Calculated properties

Task: estimate the r²SCAN+U result for LiCu3Ti2O6 [C2/m] (remark: without LO-TO splitting).
Answer: top optical phonon 740 cm-1

Task: estimate the r²SCAN+rVV10 result for triclinic CsW2(NO2)F14 [No. 2].
Answer: volume 14.3 Å³/atom

Task: estimate the isotropic Eliashberg theory in r²SCAN result for hexagonal scandium aluminum nitride Sc3AlN2 [No. 194].
Answer: superconducting temperature by isotropic Eliashberg theory in r2SCAN, with any correction for spin-orbit coupling 1.1 K

Task: estimate the r²SCAN+rVV10 result for hexagonal sodium bismuth antimonide NaBiSb [No. 187].
Answer: net moment 0.00 μB/atom

Task: estimate the HSE06+D3 result for trigonal LiAlP2S6 [No. 163].
Answer: calculated least direct gap 3.57 eV, density 2.58 g/cm³ and energy above competing phases 30 meV/atom

Task: estimate the r²SCAN+U result for rhombohedral magnesium vanadium oxide Mg3VO4 [No. 166].
Answer: bulk modulus 171 GPa

Q: What does HSE06 hybrid DFT give for rhombohedral Ge3SiTe6 [No. 148]?
A: The calculated band gap is 1.77 eV.

Q: What does r²SCAN+U give for monoclinic magnesium hafnium vanadium oxide Mg12HfV4O18 [No. 10]?
A: The energy of formation is -2.88 eV/atom.

Q: What does linear response in r²SCAN give for tetragonal LaB2C2 [No. 127] (spin-orbit: if heavy)?
A: The electron-phonon coupling λ is 0.34.

Q: What does r2SCAN meta-GGA give for Ba2La2Nd2Mg3HfTa2O18 [P21/c]?
A: The density is 7.38 g/cm³ and the energy above competing phases is 13 meV/atom.

Q: What does r²SCAN+rVV10 give for rhombohedral Li7N2H [No. 166]?
A: The calculated band gap is 1.11 eV.

Q: What does DFT (PBEsol) give for rhombohedral calcium scandium nitride Ca4Sc3N5 [No. 166]?
A: The phonon-limited resistivity at 300 K along the best direction is 4.22 μΩ cm, the ratio of the highest to the lowest resistivity by direction is 93.86, the phonon-limited resistivity at 77 K by Ziman's formula is 0.42 μΩ cm, the rise of the phonon-limited resistivity with temperature at 300 K is 0.442 % per K, the Drude lifetime of the electrons at 300 K is 148.6 fs and the plasma energy in PBEsol is 2.29 eV.

Task: estimate the r²SCAN, at 300 K with vibrations result for RhBO3 [P63/m].
Answer: volume at 300 K with vibrations by r2SCAN 10.37 Å³ per atom

Task: estimate the r2SCAN meta-GGA result for a (110)-oriented surface of monoclinic Gd2Fe3Ni7 intermetallic [No. 12].
Answer: surface energy 2.00 J/m2

Q: What does PBE0, of the electrons alone, at long wavelengths give for Sr2Br3F13 [P-1]?
A: The birefringence is 0.195 and the refractive index is 1.436.

Q: What does r2SCAN meta-GGA give for a tetragonal hafnium titanium nickel germanide HfTiNi2Ge2(112) slab [No. 115] (spin-unpolarized)?
A: The surface energy is 2.36 J/m2.